| crystal | symmetry | system | functional | remark | result |
|---|---|---|---|---|---|
| Cs3Au2I | P4/mmm | Zn substituting for Au, 25% Zn | HSE06 | - | theoretical E_LUMO − E_HOMO 0.000 eV |
| double perovskite Sr2AlTaO6 | Fm-3m, cubic | Fe_Ta, site fraction 1/4 | PBEsol | - | theoretical E_LUMO − E_HOMO 0.741 eV |
| stannite Cu2HgSiTe4 | I-42m | Mo substituting for Hg, 1 in 4 | HSE06 | doubtful: the moment doesn't fit the electron count, so bands are partly filled on this k-mesh | theoretical E_LUMO − E_HOMO 0.000 eV; total magnetization of the cell 2.25 μB; maximum spin magnetic moment on a single atom 2.020 μB |
| W2S3Te | P3m1, trigonal | P_S (site 2 of 6), site fraction 1/18 | LDA | - | theoretical E_LUMO − E_HOMO 0.000 eV |
| CuSiO3 | Pmma | Cl substituting for O (2-fold site), 1 in 18 | rVV10 | not the ground state | theoretical E_LUMO − E_HOMO 0.000 eV |
| Ga4PAs2Sb | P-42m, tetragonal | Ge_As, site fraction 1/8 | BEEF-vdW | - | theoretical E_LUMO − E_HOMO 0.000 eV |
| LaYTiO5 | P1, triclinic | V_Ti^×, cell size N_atoms = 32 | r²SCAN | - | theoretical E_LUMO − E_HOMO 0.956 eV |
| HfSn3S2Se6 | P2/m, monoclinic | Te_S, site fraction 1/4 | HSEsol | - | theoretical E_LUMO − E_HOMO 0.184 eV |
| Ga5Al2P4As3 | R3m | Ge substituting for Al (next to 1 As and 3 P), 1 in 6 | HSE06 | - | theoretical E_LUMO − E_HOMO 0.000 eV |
| BaMgTe2O7 | Ama2, orthorhombic | Sb_Te (4-fold site), site fraction 1/12 | r²SCAN+D3(BJ)-ATM | - | theoretical E_LUMO − E_HOMO 1.026 eV |
| La2PtN2 | I4/mmm | - | BLYP | - | theoretical E_LUMO − E_HOMO 0.000 eV |
| Sn4Ge3Si5 | Pm, monoclinic | Bi_Sn (next to 2 Si and 2 Sn), site fraction 1/8 | r²SCAN | - | theoretical E_LUMO − E_HOMO 0.000 eV |
| HfGeO4 | C2/c, monoclinic | P_O, site fraction 1/16 | mBJ | - | theoretical E_LUMO − E_HOMO 2.324 eV |
| GaAl2As3 | Pm | neutral Al-on-As antisite (site 6 of 6), 24-atom cell | PBEsol+D3 | - | theoretical E_LUMO − E_HOMO 0.000 eV |
| CdI2-type SnSe2 | - | vanadium-for-Sn substitution, 11.1% V doping | r²SCAN+rVV10 | doubtful: the moment doesn't fit the electron count, so bands are partly filled on this k-mesh | theoretical E_LUMO − E_HOMO 0.000 eV |
| MnBi2S4 | C2/m | neutral S-on-Mn antisite (site 1 of 2), 28-atom cell | PBEsol | not the ground state | theoretical E_LUMO − E_HOMO 0.000 eV |
| ScIn6GaN8 | C2/m, monoclinic | V_N^× (site 2 of 4), cell size N_atoms = 32 | PBEsol | - | theoretical E_LUMO − E_HOMO 0.000 eV |
| Hf3TiS7Se | Cm, monoclinic | V_S^× (site 3 of 7), cell size N_atoms = 36 | HSE06+D3(BJ) | - | theoretical E_LUMO − E_HOMO 1.107 eV; total magnetization of the cell 2 μB; maximum spin magnetic moment on a single atom 0.731 μB |
| chalcopyrite ZnSnAs2 | - | Ca_Zn, site fraction 1/8 | PBEsol | - | theoretical E_LUMO − E_HOMO 0.019 eV |
| CaCuAs | P31m, trigonal | Cu_As^× (next to 3 Ca and 6 Cu), cell size N_atoms = 27 | PBEsol | - | theoretical E_LUMO − E_HOMO 0.000 eV |
| In2BiSbTe4 | P2/m, monoclinic | V_In^× (site 2 of 2), cell size N_atoms = 32 | HSE06 | - | theoretical E_LUMO − E_HOMO 0.000 eV |
| CdHg2S2Se | Cmc21, orthorhombic | Cl_Se, site fraction 1/6 | SCAN+rVV10 | - | theoretical E_LUMO − E_HOMO 0.000 eV |
| Al3PAsSb | P3m1 | neutral As vacancy (site 2 of 2), 48-atom cell | TPSS | - | theoretical E_LUMO − E_HOMO 0.000 eV |
| LiFeMoO4Cl | P21/m, monoclinic | Ga_Fe, site fraction 1/4 | HSE06 | - | theoretical E_LUMO − E_HOMO 0.215 eV; total magnetization of the cell 11 μB; maximum spin magnetic moment on a single atom 3.520 μB |
| monoclinic AlNbO4 | - | Se_Al, site fraction 1/6 | HSE06 | - | theoretical E_LUMO − E_HOMO 2.222 eV; total magnetization of the cell 1 μB; maximum spin magnetic moment on a single atom 0.222 μB |
| In2PBi | I-42d, tetragonal | Sn_Bi, site fraction 1/8 | HSE06 | - | theoretical E_LUMO − E_HOMO 0.000 eV |
| InGa4Al2As7 | R3m, rhombohedral | - | rev-vdW-DF2 | - | theoretical E_LUMO − E_HOMO 0.108 eV |
| SnSi3 | P-4m2, tetragonal | Sn_Si^× (site 3 of 5), cell size N_atoms = 24 | LDA | - | theoretical E_LUMO − E_HOMO 0.036 eV |
| WMoS2Te2 | R3m, rhombohedral | Bi_Mo, site fraction 1/4 | r²SCAN+rVV10 | doubtful: the moment doesn't fit the electron count, so bands are partly filled on this k-mesh | theoretical E_LUMO − E_HOMO 0.000 eV; theoretical max. energy gap near EF 0.202 eV |
| zircon (ZrSiO4) | - | Rh_Si, site fraction 1/6 | DD-RSH-CAM | - | theoretical E_LUMO − E_HOMO 4.539 eV; total magnetization of the cell 1 μB; maximum spin magnetic moment on a single atom 0.555 μB |
| Ga5AlAs3Sb3 | Pm, monoclinic | Ge_Ga (site 3 of 5), site fraction 1/10 | vdW-DF3-opt1 | - | theoretical E_LUMO − E_HOMO 0.000 eV |
| stannite Cu2HgSnSe4 | I-42m | Zn substituting for Cu, 1 in 8 | SOGGA | - | theoretical E_LUMO − E_HOMO 0.000 eV |